rhombohedral NaSbSSe (R3m), cell parameters taken from NaIrSSe by HSE06 -> calculated minimum direct band gap 1.249 eV
monoclinic MgSnZn₂Te₄ (C2/m) by HSE06 (remark: without LO-TO splitting) -> highest-frequency Γ mode without LO–TO splitting 204 cm^-1
trigonal Pt₅Se₆Te₄ (P3m1), +1.5% uniaxial strain parallel to [11-20] by r2SCAN+D3(BJ) -> lattice parameter a 3.877 angstrom, lattice parameter c 25.24 angstrom, density ρ 9.809 g/cm³, nearest-neighbor distance averaged over all atoms 2.581 angstrom, shortest bond length from Pt to its first coordination sphere 2.544 angstrom, longest Pt–X distance (X = first-shell neighbor) 2.651 angstrom
orthorhombic HfMoGe (Pnma), (010) biaxial strain, ε = -1% by r²SCAN -> calculated energy band gap 0.0 eV